DFT results

Q: What does RPBE//r2SCAN+rVV10 give for the reaction F(g) → F(surface) on Au(100) + 0.7 F/nm² (adsorbed on the bare surface) (in-plane supercell area: 1.34 nm2) (remark: r2SCAN+rVV10 missed its lab check)?
A: The coverage-averaged reaction energy, 0 → this coverage is -2.59 eV.

Task: estimate the r2SCAN+rVV10 result for the reaction O(surface) + H2S(g) → S(surface) + H2O(g) on initially bare α-Al2O3(1-102), after replacing 4.1 O per nm² by S (in-plane supercell area: 1.22 nm2) (remark: not checked against measurements).
Answer: coverage-averaged reaction energy, 0 → this coverage 0.71 eV and interval-averaged reaction energy (coverage from 1.6/nm² to the current coverage) 0.75 eV

Q: What does HSE06//r2SCAN+rVV10 give for the reaction O(surface) + F2(g) → 2 F(surface) + 1/2 O2(g) on initially clean m-ZrO₂(001) after O → 2 F exchange at 8.4 O/nm² (rearranged structure) (in-plane supercell area: 1.07 nm2) (remark: not checked against measurements; a rebuilt layer, which a real surface needn't reach)?
A: The coverage-averaged reaction energy, 0 → this coverage is -5.01 eV.

Q: What does rev-vdW-DF2//r2SCAN+rVV10 give for the reaction 1/2 O2(g) → O(surface) on Ir(100) + 0.9 O/nm² (adsorbed on the bare surface) (in-plane supercell area: 1.18 nm2) (remark: r2SCAN+rVV10 missed its lab check)?
A: The coverage-averaged reaction energy, 0 → this coverage is -2.06 eV.

Task: estimate the r2SCAN+rVV10 result for the reaction F(g) → F(surface) on Ru(101̄0) + 6.5 F/nm² (adsorbed on the bare surface) (in-plane supercell area: 0.92 nm2) (remark: this method missed its lab check; its electronic state is in doubt; r2SCAN+rVV10's magnetism here may be an artefact).
Answer: coverage-averaged reaction energy, 0 → this coverage -4.33 eV

Task: estimate the rev-vdW-DF2//r2SCAN+rVV10 result for the reaction HF(g) → HF(surface, split or whole) on (0001)-oriented GaN with NH₂ (θ = 0.75) and NH₃ (θ = 0.25) preadsorbed on separate top Ga atoms, plus HF adsorbed at an areal density of 7.6 × 10¹⁴ cm⁻² (in-plane supercell area: 1.05 nm2) (remark: not checked against measurements; the polar slab has an unscreened field).
Answer: coverage-averaged reaction energy, 0 → this coverage -1.31 eV and interval-averaged reaction energy (coverage from 5.7/nm² to the current coverage) -1.20 eV

Q: What does rev-vdW-DF2//r2SCAN+rVV10 give for the reaction F(g) → F(surface) on initially bare HfN(100), after adsorbing 4.9 F per nm² (0.81 nm² cell) (remark: not checked against measurements; r2SCAN+rVV10's magnetism here may be an artefact)?
A: The coverage-averaged reaction energy, 0 → this coverage is -6.28 eV.

Q: What does HSE06//r2SCAN+rVV10 give for the reaction HCl(g) → Cl(surface) + 1/2 H2(g) on Ge(111) bearing one Cl per top Ge atom, following adsorption of 6.4 Cl per nm² (in-plane supercell area: 1.25 nm2) (remark: r2SCAN+rVV10 missed its lab check on metals; a rebuilt layer, which a real surface needn't reach)?
A: The coverage-averaged reaction energy, 0 → this coverage is 0.03 eV.

Q: What does RPBE//r2SCAN+rVV10 give for the reaction O(surface) + F2(g) → 2 F(surface) + 1/2 O2(g) on α-quartz SiO2(0001) with 9.7 F per nm², after replacing 0.7 O per nm² by 2 F each (1.44 nm² cell) (remark: not checked against measurements)?
A: The coverage-averaged reaction energy, 0 → this coverage is -3.62 eV.

Task: estimate the r2SCAN+rVV10 result for the reaction NH3(g) → N(surface) + 3/2 H2(g) on originally adsorbate-free Si(100) with buckled dimer rows in p(2×2) order, with 10.2 N nm⁻² added by adsorption (in-plane supercell area: 1.18 nm2) (remark: this method missed its lab check on metals; a rebuilt layer, which a real surface needn't reach).
Answer: coverage-averaged reaction energy, 0 → this coverage -0.57 eV

Task: estimate the RPBE//r2SCAN+rVV10 result for the reaction H2S(g) → S(surface) + H2(g) on initially bare W(110), after adsorbing 7.1 S per nm² (0.85 nm² cell) (remark: r2SCAN+rVV10 missed its lab check).
Answer: coverage-averaged reaction energy, 0 → this coverage -2.40 eV

Q: What does RPBE//r2SCAN+rVV10 give for the reaction 1/2 O2(g) → O(surface) on initially bare Rh(111), after adsorbing 24.1 O per nm² (0.75 nm² cell) (remark: r2SCAN+rVV10 missed its lab check; a rebuilt layer, which a real surface needn't reach; r2SCAN+rVV10's magnetism here may be an artefact)?
A: The coverage-averaged reaction energy, 0 → this coverage is -0.80 eV and the interval-averaged reaction energy (coverage from 16.1/nm² to the current coverage) is -0.86 eV.

Q: What does RPBE//r2SCAN+rVV10 give for the reaction 1/2 H2(g) → H(surface) on Ag(111) + 6.9 H/nm² (adsorbed on the bare surface) (in-plane supercell area: 0.86 nm2) (remark: r2SCAN+rVV10 missed its lab check)?
A: The coverage-averaged reaction energy, 0 → this coverage is 0.32 eV and the interval-averaged reaction energy (coverage from 4.6/nm² to the current coverage) is 0.31 eV.

Q: What does r2SCAN+rVV10 give for the reaction 1/2 O2(g) → O(surface) on initially bare 4H-SiC(11-20), after adsorbing 22.4 O per nm² (1.07 nm² cell) (remark: this method missed its lab check on metals; a lower structure may exist; a rebuilt layer, which a real surface needn't reach)?
A: The coverage-averaged reaction energy, 0 → this coverage is -3.64 eV and the interval-averaged reaction energy (coverage from 14.9/nm² to the current coverage) is -2.96 eV.

Q: What does r2SCAN+rVV10 give for the reaction 1/2 F2(g) → F(surface) on initially clean GaAs(110) after adsorption of 13.3 F atoms per nm² (in-plane supercell area: 1.35 nm2) (remark: this method missed its lab check on metals; a rebuilt layer, which a real surface needn't reach)?
A: The coverage-averaged reaction energy, 0 → this coverage is -3.54 eV and the interval-averaged reaction energy (coverage from 11.8/nm² to the current coverage) is -3.62 eV.

Task: estimate the HSE06//r2SCAN+rVV10 result for the reaction HF(g) → HF(surface, split or whole) on tetragonal SrTiO₃(001) (TiO₂ termination), clean at the outset, carrying 14.9 adsorbed HF per nm² (in-plane supercell area: 1.21 nm2) (remark: not checked against measurements; a rebuilt layer, which a real surface needn't reach).
Answer: coverage-averaged reaction energy, 0 → this coverage -1.28 eV and interval-averaged reaction energy (coverage from 9.9/nm² to the current coverage) -0.85 eV